compound	symmetry	system	method	remark	surface energy per unit area [J m-2]
TaW2Mo	Imm2	(010) surface, 11.2 Å film	r2SCAN+SOC	-	3.2
WRuB4	P-6m2	(11-20) surface, 4.4 Å film	PBEsol	-	3.5
NbWB(001) surface	Cmcm, No. 63	7.9-Å-thick slab	r2SCAN+SOC	-	3.8
Ba₃Lu₂O₆(101) surface	I4/mmm, No. 139	4.2-Å-thick slab	r2SCAN+rVV10	-	0.9
RhIn4	P4/mmm	(001) surface, 12.0 Å film	LDA	doubtful: it includes the strain energy of another functional's geometry	0.7
V₃Cu₂(001) surface	I4/mmm, No. 139	20.6-Å-thick slab	r2SCAN	-	2.3
NaCuBrI(112̄0) surface	P3m1, No. 156	6.5-Å-thick slab	BEEF-vdW	doubtful: it includes the strain energy of another functional's geometry	0.1
UNi₂P₂(100) surface	I4/mmm, No. 139	7.4-Å-thick slab	CHGNet 0.3.0 (machine-learned potential)	-	1.0
V₅RuFe₄(101) surface	P4/mmm, No. 123	8.5-Å-thick slab	r2SCAN	doubtful	2.9
Mn₃Ga₂Al₂(100) surface	C2/m, No. 12	4.0-Å-thick slab	PBEsol	-	1.8
RbK₂Cl₃(010) surface	Immm, No. 71	9.5-Å-thick slab	LDA	doubtful: it includes the strain energy of another functional's geometry	0.2
Sc₆Al₂O(111) surface	Fm3̄m, No. 225	10.1-Å-thick slab	SevenNet-0 (machine-learned potential)	-	1.2
Ca₃CuN₂O(110) surface	P4/mmm, No. 123	12.3-Å-thick slab	HISS	doubtful: it includes the strain energy of another functional's geometry	0.6
Sr5AgZn4	P4/mmm	(101) surface, 14.9 Å film	HSE06	doubtful: it includes the strain energy of another functional's geometry	0.7
Cd2HgS2Se	Cmc21	(100) surface, 18.9 Å film	r2SCAN	-	0.4
NaCl-type cerium monoxide(001) surface	-	12.3-Å-thick slab	GAM	-	0.8